DFT results

HSE06 ΔSCF on r2SCAN+rVV10 geometries predicts that an N atom (bonded to 2 C and Zr; accepting an H bond from O; one of 2 alike) of intact adsorbed ZrCp(NMe2)3 on hydroxylated monoclinic HfO2(-111), with 2.3 terminal OH and 2.3 bridging OH per nm² (coverage 0.76 per nm²) (remark: not checked against measurements) has a ΔE$_B$(N 1s) referenced to the mean of 3 N atoms bonded to 2 C and Zr in gas-phase CpZr(NMe2)3 of 0.33 eV.
r²SCAN predicts that a Ga atom (bonded to 3 O; to 4 O without the defect; 1.34 Å from the defect) at an O vacancy with one H 3.9 Å away (charge -1; as H on metal; the missing O was bonded to 3 Ga; the metals nearest to the vacant site are Ga at 1.3 Å, Ga at 1.5 Å, Zn at 1.8 Å, Zn at 3.2 Å and Zn at 3.3 Å) in amorphous Ga-Zn mixed oxide with a molar Ga-to-Zn ratio of 1:1 (remark: not checked against measurements; a learned potential made the glass; metals trap two of the electrons; without the cell's charged background, about 0.2 eV higher per unit of positive charge; with the core hole its sign may differ) has an initial-state Ga 1s core-level binding energy shift relative to the Ga average in the defect-free film of 0.41 eV and an initial-state Ga 1s core-level binding energy shift relative to the same atom in the defect-free structure of 0.18 eV.
RPBE//rev-vdW-DF2 gives the N$_2$H$_4$* → NH$_2$NH* + H* step on ruthenium(0001) carrying 3.1 preadsorbed N,N'-dimethylacetamidinate (Me-amd) ligands per nm² (1.59 nm² cell, Me-amd: N,N'-dimethylacetamidinate) a transition-state energy relative to the separately adsorbed products of 1.55 eV.
r²SCAN gives Re substituted at the Zr position in non-crystalline Cu$_{50}$Zr$_{50}$ (avg. over sites) (remark: a learned potential made the glass) a net Bader charge of Re of -1.24 e, a volume enclosed by the zero-flux surfaces around Re of 23.8 Å³, a local moment on the Re atom of 0 μB and a separation of the rhenium atom from its closest neighbor of 2.72 Å.
PBEsol on rescaled r2SCAN geometries predicts that a substrate-free layer, 2.95 nm thick, parallel to the (110) plane of TiAl in P4/mmm, #123 (slab of 21 atomic layers with two Al-terminated surfaces, Miller indices based on the 4-atom cell) (remark: functionals differ widely on its moments) has a density of states at the Fermi level of 0.875 states/(eV atom).
r2SCAN+rVV10 on rev-vdW-DF2 geometries gives an ordered monolayer of the thiol C2H6S (R-SH → RS* + H*, R = ethyl, H* on a surface anion) on adsorbate-free AlN(10-10) (remark: not checked against measurements; a small difference, which magnifies errors) a ΔE$_{rxn}$ per additional molecule for a coverage change from 2.59 to 3.24 nm⁻² (exothermic if negative) of -3.4 eV and a ΔE$_{rxn}$ per additional molecule for a coverage change from 3.24 to 4.32 nm⁻² (exothermic if negative) of -3.0 eV.
PBEsol gives 16-formula-unit wurtzite MgO supercell with 8 Be_Mg (quasi-random site occupation (one cell), zero-stress geometry) (remark: not checked against measurements; the rock-salt cell is probably only metastable; the rock-salt cell is far from its ideal form; the wurtzite cell's phonons weren't tested) a ΔE relative to the rocksalt (B1) structure of -55.5 meV per formula unit.
DD-r2SCAN predicts that C at the O position (C$_\text{O}$) in hexagonal La$_2$O$_3$ (net magnetization 2 μB (q = +2), 1 μB (q = +1)) (remark: one charge is never the lowest (negative U); such barriers missed their lab check, and real ones can be far lower) has a classical e⁻ capture barrier (CCD curve crossing, q$_{initial}$ = +2) of 0.58 eV and a non-radiative electron-capture barrier by Marcus theory, starting from charge state +2 of 0.50 eV.
optB88-vdW//rev-vdW-DF2 predicts that the decomposition of surface-bound CHCC(O)CHCHCC to surface-bound CHCCCHCHCC and oxygen adatom on Rh(100) (remark: the same calculation in rev-vdW-DF2 missed its lab check) has a transition-state energy relative to the adsorbed reactant of 1.18 eV.
rev-vdW-DF2 gives the band of the Si-O stretch of O bonded to Hf and Si (mixed with the C-C stretch of CH3 bonded to C; the higher in wavenumber of 2 such; one mode per cell) at the reacting site before the step (O)2Hf(NEtMe)2* + H2O → (O)2Hf(NEtMe)(OH)* + HNEtMe (earlier: Hf(NEtMe)4 binds at O-H and loses NEtMe as HNEtMe, then the grafted group loses NEtMe as HNEtMe to another O-H) on amorphous SiO2 with 4.1 OH per nm² (1.5 nm² cell) (remark: not checked against measurements; one small patch, and a learned potential made the glass) an IR intensity per cell with the field normal to the surface of 40 km/mol.
PBEsol ΔSCF on r2SCAN+rVV10 geometries predicts that a surface Al atom (bonded to 6 Al, and to N of the adsorbate; 0.6 Å above the adsorbate-free surface's top heavy atom; one of 2 alike) beside intact adsorbed Ti(NMe2)4 on bare Al(111) (coverage 0.91 per nm²) (remark: its lab check passed, but had no case like this; partly dissociated, with a bond stretched by over 18%) has an Al 2p3/2 BE (vs. E$_F$, one-point calibration to experiment) of 72.93 eV and an Al 2p3/2 relative binding energy (substrate line set to zero) of 0.29 eV.
harmonic transition-state theory on optB88-vdW//rev-vdW-DF2 predicts that Ta(NH)I$_3$(a) + H(a) → Ta(NH)I$_2$(a) + HI(a) on an ε-TaN(10-11) slab terminated by N atoms (remark: the same calculation in rev-vdW-DF2 missed its lab check on barriers; the barrier may be far too high, as the path may not begin at the reactant's lowest pose) has a log10 of the reverse rate coefficient in s⁻¹ per surface site at 300 °C, for unit coverages of the reacting species of -3.9.